Ti12ZnGa3 (space group P4/mmm, no. 123), neutral zinc-on-titanium antisite defect (site 2 of 5), 32-atom supercell, elemental reference states by r2SCAN+SOC → E_f -0.05 eV
ScHfIrRh (space group F-43m, no. 216), neutral iridium-on-hafnium antisite defect, 32-atom supercell, elemental reference states by r2SCAN+SOC (remark: doubtful: it includes the strain energy of another functional's geometry) → E_f 1.95 eV
Ti6InBi (space group Amm2, no. 38), neutral titanium-on-indium antisite defect, 32-atom supercell, elemental reference states by vdW-DF-cx (remark: doubtful: it includes the strain energy of another functional's geometry) → E_f 0.76 eV
Ca3LaAu4 (space group Im-3m, no. 229), neutral gold monovacancy, 32-atom supercell, elemental reference states by r2SCAN+SOC (remark: doubtful: it includes the strain energy of another functional's geometry) → E_f 1.55 eV
W3VS5Se3 (space group P3m1, no. 156), neutral tungsten monovacancy (site 2 of 3), 36-atom supercell, elemental reference states by DFT (LDA) (remark: doubtful: it includes the strain energy of another functional's geometry) → E_f 6.01 eV
Sc4RhZnGa2 (space group R-3m), neutral Zn-on-Ga antisite, 32-atom cell, from the pure elements by hybrid DFT (HSE06) (remark: doubtful: it includes the strain energy of another functional's geometry) → E_f 0.44 eV
ZnVAlO4 (space group Imma, no. 74), neutral vanadium-on-zinc antisite defect, 28-atom supercell, elemental reference states by AM05 (remark: doubtful: it includes the strain energy of another functional's geometry) → E_f 0.09 eV
PdNi2InSb (space group P3m1), neutral In vacancy, 30-atom cell, from the pure elements by optPBE-vdW (remark: doubtful: it includes the strain energy of another functional's geometry) → E_f 2.28 eV
RuCu3Zn4 (space group P4/mmm), neutral Ru-on-Zn antisite, 32-atom cell, from the pure elements by DFT (r2SCAN) → E_f 1.02 eV
Hf4SiN3 (space group P63/mmc), neutral C interstitial, 48-atom cell, from the pure elements by r2SCAN+SOC → E_f 0.01 eV
Sn6GeSi5 (space group P3m1, no. 156), neutral fluorine interstitial defect, 36-atom supercell, elemental reference states by rMS-RPBEl (remark: doubtful: it includes the strain energy of another functional's geometry) → E_f -2.06 eV
W2VSnS8 (space group Imm2, no. 44), neutral vanadium-on-tungsten antisite defect, 24-atom supercell, elemental reference states by rVV10 → E_f -0.26 eV